* CuSiAsTe (space group No. 160), no spin: HSE06+D3 mean atomic volume 22.4 A^3/atom